## Ag2Ni2AsO6 [C2/m]
r²SCAN results
formation energy: -0.96 eV/atom

## HfNTe [P2/c]
r²SCAN results
formation energy: -1.33 eV/atom

## GaTaO3 [R3m]
HSE results
calculated least direct gap: 2.36 eV
density: 7.77 g/cm³
energy above competing phases: 227 meV/atom

## scheelite-type HfGeO4, ion: Cu, by: interstitial, directions: 1
a search for hops corrected in HSE06 (with a learned potential, which alone relaxed some or all structures) results
migration barrier for interstitial Cu along the easiest path, by HSE06: 0.93 eV